Calculated properties

Within DFT (r2SCAN), Th2PbC (R-3m) is found to have a G of 38 GPa and a Young's modulus (Y) of 99 GPa.
The (211) surface of Ca3Ga2Sn2SiO12 (I41/acd) was studied in DFT (r2SCAN) (remark: may be polar), where its surface energy γ equals 1.79 J m⁻².
Hf2Pd3P3 (Pnma) was studied in DFT (r2SCAN), where its G equals 38 GPa and its Young's modulus (Y) equals 106 GPa.
KAu3In4 (P4/mmm) was studied in DFT (r2SCAN), where its net magnetic moment μ equals 0.00 μB per atom.
ordered Mg0.2Cd0.8O (I-4) (temperature: 300, mass of: Mg, mass: 112.4) was studied in Boltzmann equation in r2SCAN, with Mg's mass set to 112.4, where its average lattice thermal conductivity at room temperature (BTE, r2SCAN) with the atomic mass of one element changed equals 9.89 W/m-K, its largest principal value of the r2SCAN BTE lattice thermal conductivity tensor at room temperature with the mass of one element artificially altered equals 10.44 W/m-K, its lattice thermal conductivity along the least conductive direction at room temperature (BTE, r2SCAN, one element's atomic mass modified) equals 8.78 W/m-K, its lattice thermal conductivity anisotropy κ_max/κ_min at room temperature with one element's mass changed (BTE, r2SCAN) equals 1.19, its direction-averaged κL at room temperature without isotope scattering (r2SCAN phonon BTE, modified atomic mass for one element) equals 10.15 W/m-K and its average phonon linewidth-to-frequency ratio at room temperature from the r2SCAN Boltzmann transport equation with the mass of one element modified equals 1.10 %.
The (20-21) surface of Zr3AlC2 MAX phase was studied in r2SCAN+rVV10, where its surface energy γ equals 2.23 J m⁻².
Within r2SCAN+rVV10, the (102) surface of Bi4O4Se3 (Amm2) is found to have a surface energy γ of 0.59 J m⁻².
Li4BaP2 (R-3m) was studied in DFT (r2SCAN), where its maximum directional lattice thermal conductivity at room temperature from the Boltzmann transport equation with r2SCAN equals 3.39 W/m-K and its lattice thermal conductivity enhancement on isotopic purification at room temperature (r2SCAN) equals 1.32 %.
Within derived from AMSET without the carriers' screening of phonons (r2SCAN's bands fitted to HSE06's, with spin-orbit coupling), and from the phonons' Boltzmann equation (r2SCAN+rVV10), ordered AlSb0.5As0.5 (I-42d) is found to have a dimensionless figure of merit at 600 K, optimized over hole concentration, with the phonon thermal conductivity scaled from 300 K of 0.087.
Rh2InAs (P21) was studied in r2SCAN+rVV10, with independent particles, where its k_film(193 nm) equals 2.35 and its film refractive index at 193 nm equals 1.87.
BaSb2O6 (P-31m) (gap: HSE06, wavelength: 589, thickness: 500) was studied in DFT (r2SCAN), where its theoretical Kane parameter Ep for the transition across the lowest direct bandgap equals 0.01 eV.
Within DFT (r2SCAN), ordered Mg0.75Zn0.25Se (Pmn21) is found to have a bulk modulus K of 53 GPa.